Simulation summary

compound; space group; system; theory; remark; result
Sn5Ga3Ba2; C222; -; r²SCAN; -; density of states within about 0.4 eV of the Fermi energy 0.387 states/eV per atom
CoNi2Pt2Pd; I-4m2; -; GGA-PBEsol; -; magnetic moment per atom 0.66 Bohr magnetons per atom
Al2Sc6O; Fm-3m; substitutional selenium on the oxygen site, 1 in 4; r²SCAN; -; "unit cell dimension a 8.955 Å; ⟨d⟩ from the doped site to its 6 NNs 2.491 Å; volume change per atom 4.351 %"
Ru2MnSc2Hf; I4/mmm; -; r²SCAN; -; magnetic moment per atom 0.48 Bohr magnetons per atom
ordered Sc0.75Al0.25N; P-43m; -; r²SCAN; -; "shear modulus (VRH average) 54.12 GPa; VRH Young's modulus 145.9 GPa; formation energy referenced to the F-43m phases of AlN and ScN 78.02 meV atom⁻¹; ν (Hill average) 0.348; v_L (polycrystal) 8.296 km s⁻¹; shear sound speed (polycrystalline) 4.002 km s⁻¹"
LaCO3F; P-62m; -; r²SCAN; doubtful; hole effective mass (harmonic mean over directions) 2.283 m_0
NiTi2; -; (101)-oriented slab, about 14 Å thick ({310} on the underlying cubic axes), with Sc for the outermost Ti; r²SCAN; -; density of states within about 0.2 eV of the Fermi energy 0.857 states/eV per atom
Cd3MgSTe3; P3m1; -; HSE06; -; calculated band-gap energy 1.63 eV
Ga3TeSeS; -; nanosheet; LDA; doubtful; ionization potential (IP) 5.46 eV
Hf2SiAsTe2; P-4m2; -; rVV10; -; softest optical mode frequency at q = 0 (negative if unstable) 57.23 cm-1
half-Heusler PtTiGe; F-43m; substitutional molybdenum on the germanium site, 1 in 8; GGA-PBEsol; -; "net spin magnetization integrated over the cell 2 μB; maximum local spin moment 0.860 μB"
NdNaSe2; R-3m; -; GGA-PBEsol; -; cell volume per atom 26.3 Å³ per atom